Simulation summary

[rev-vdW-DF2] Au4Cu (I4/mmm), (001) surface, 9.7 Å film: work function Φ = 5.41 eV
[HSE06] YRh2B2C(100) surface (I4/mmm), thickness t = 3.7 Å: work function Φ = 4.08 eV
[HSE06] Ta2PtPd4(100) surface (C2/m), thickness t = 13.3 Å: work function Φ = 4.52 eV
[r2SCAN] La2Pd6Al(10-10) surface (P-3m1), thickness t = 19.8 Å: work function Φ = 3.24 eV
[HSE06] BaPdGe2 (R-3m), (10-10) surface, 12.4 Å film: work function Φ = 3.43 eV
[v2-sregTM] PdNiCu2(11-20) surface (R-3m), thickness t = 5.2 Å: work function Φ = 4.62 eV
[AM05] Ba3Rh(100) surface (Cmcm), thickness t = 10.6 Å: work function Φ = 0.70 eV
[r²SCAN+SOC] IrPt(001) surface (I41/amd), thickness t = 15.5 Å: work function Φ = 5.67 eV